With DFT-PBE, we obtain for K1 Li1 O6 Ta2 (#146) ((0001) biaxial strain, ε = -2.4%) an ε$_{zz}$ (z normal to the (0001) plane) of 0.647 %. With DFT-PBEsol, we obtain for Y2InGa3N6 (P31m) (-1% biaxial strain in the (0001) plane) an ε$_{zz}$ (z normal to the (0001) plane) of 0.870 %.